crystal, case, functional, remark, result
amorphous RuO2 film on Ru(0001) bearing 3.8 OH/nm² (model of the native oxide on Ru), "reaction O-H* + Hf(NMe2)4 → O-Hf(NMe2)3* + HNMe2 (Hf(NMe2)4 = tetrakis(dimethylamido)hafnium) at a full inhibitor layer of pyridine (bound by pyridine → pyridine*; 1.9 per nm²), less one molecule per cell,, simulation cell cross-section 1.57 nm²", r²SCAN+rVV10, not checked against measurements; one patch of a glass that a learned potential made, "reaction energy from the separated reactants to the adsorbed products -3.12 eV; ΔE, separated reactants → separated products -2.65 eV"
"Cu2O(100) terminated by 5.6 bridging OH per nm² (native Cu oxide model) with the chemisorbed product of MoF6 at O-H*, namely O-MoF5*, after HF is eliminated", "reaction MoF5* + H2 → MoHF4* + HF, simulation cell cross-section 1.43 nm²", optB88-vdW//r²SCAN+rVV10, not checked against measurements; the precursor's own reaction is doubtful, reaction energy from the separated reactants to the adsorbed products 1.07 eV
Ru(0001) (clean surface), "reaction CH3S* + H2O → MeSH + OH* at a full inhibitor layer of methanethiol (bound by MeSH → CH3S* + ½ H2; 6.3 per nm²), simulation cell cross-section 1.57 nm²", optB88-vdW//r²SCAN+rVV10, r2SCAN+rVV10 missed its lab check on layers' densities and losses, "reaction energy from the separated reactants to the adsorbed products 0.57 eV; ΔE, separated reactants → separated products 1.61 eV; reaction energy from the separated reactants to the separated products, with the surface annealed 1.32 eV; desorption energy of the gaseous by-product 1.04 eV"
"Si(100)-(2×1), with one H on each dimer atom, carrying the product of Ru(dmbd)(CO)3 → Ru(dmbd)(CO)2* + CO", "reaction Ru(dmbd)(CO)2* + H2 → RuH(CO)2(dmbd·H)* (and then RuC8H12O2 leaves to the gas), 1.18 nm² cell", r²SCAN+rVV10, not checked against measurements, "reaction energy from the separated reactants to the adsorbed products 0.13 eV; ΔE, separated reactants → separated products 0.52 eV; desorption energy of the gaseous by-product 0.38 eV"
a-SiO2 with an OH site density of 4.1 sites/nm², "reaction Co(CO)3(NO) → Co(CO)2(NO)* + CO, simulation cell cross-section 1.45 nm²", rev-vdW-DF2//r²SCAN+rVV10, not checked against measurements; one patch of a glass that a learned potential made; the slab has a lower form, "reaction energy from the separated reactants to the adsorbed products 0.82 eV; ΔE, separated reactants → separated products 0.90 eV; desorption energy of the gaseous by-product 0.09 eV"
"amorphous WO3 with 4.1 OH per nm² (a model of tungsten's native oxide), carrying the product of O-H* + Ru(dmbd)(CO)3 → O-Ru(CO)3(dmbd·H)*", "reaction Ru(CO)3(dmbd·H)* + H2 → RuH(CO)3(dmbd·H)* + H* (with that H on an atom that held the fragment), simulation cell cross-section 1.46 nm²", optB88-vdW//r²SCAN+rVV10, "not checked against measurements; a product has no bond to the surface, and might desorb; one patch of a glass that a learned potential made; other bonds change too", reaction energy from the separated reactants to the adsorbed products -0.02 eV
a-HfO2 with an OH site density of 6.7 sites/nm², "reaction Hf(NEtMe)4 → HfC12H32N4(H)* (in which the surface's O-H bond parts, with what it took from the surface in brackets; Hf(NEtMe)4 = tetrakis(ethylmethylamido)hafnium) at a full inhibitor layer of ethanol (bound by EtOH + OH* → C2H5O* + H2O; 5.9 per nm²), less one molecule per cell,, simulation cell cross-section 1.19 nm²", HSE06-D3(BJ)//r²SCAN+rVV10, "not checked against measurements; a product has no bond to the surface, and might desorb; one patch of a glass that a learned potential made", reaction energy from the separated reactants to the adsorbed products -0.47 eV
bare TiN(100), "reaction [C6H6N]* + WOCl4 → Cl* + [C6H6N]WOCl3 at a full inhibitor layer of aniline (bound by aniline → C6H6N* + ½ H2; 4.5 per nm²), 1.78 nm² cell", rev-vdW-DF2//r²SCAN+rVV10, not checked against measurements; other bonds change too, "ΔE, separated reactants → separated products 0.42 eV"
W(110) (clean surface), "reaction Mo(cht)(CO)3 → Mo(cht)(CO)2* + CO* (Mo(cht)(CO)3 = tricarbonyl(cycloheptatriene)molybdenum) at a full inhibitor layer of ethanol (bound by EtOH → C2H5O* + ½ H2; 6.7 per nm²), less one molecule per cell,, simulation cell cross-section 1.48 nm²", optB88-vdW//r²SCAN+rVV10, not checked against measurements; the reference layer relaxed to a lower form, reaction energy from the separated reactants to the adsorbed products -0.58 eV
Mo(110) (clean surface), "reaction MoF6 → MoF4* + F* + F* at a full inhibitor layer of (dimethylamino)trimethylsilane (bound by SiMe3(NMe2) → SiC5H14N* + ½ H2; 2.0 per nm²), less one molecule per cell,, simulation cell cross-section 1.54 nm²", r²SCAN+rVV10, not checked against measurements; other bonds change too, reaction energy from the separated reactants to the adsorbed products -5.93 eV
"amorphous Ta2O5 with 4.7 OH per nm², carrying the product of Mo(cht)(CO)3 → Mo(cht)(CO)2* + CO", "reaction Mo(cht)(CO)2* + H2 → MoH(CO)2(cht·H)* (with further changes of bonds), 1.27 nm² cell", optB88-vdW//r²SCAN+rVV10, not checked against measurements; one patch of a glass that a learned potential made; other bonds change too; the slab has a lower form, reaction energy from the separated reactants to the adsorbed products 0.54 eV
bare CoSi2(111) slab with a Si-Co-Si top trilayer, "reaction Mo(CO)6 → Mo(CO)5* + CO*, simulation cell cross-section 1.10 nm²", RPBE//r²SCAN+rVV10, not checked against measurements; other bonds change too, reaction energy to the adsorbed products relative to the separated reactants (annealed surface) 0.55 eV